r2SCAN predicts that ScCu$_4$Cd (F$\bar{4}$3m) has a wavenumber of the lowest-lying optical phonon at the Brillouin zone centre (negative if imaginary) of 115.2 cm-1.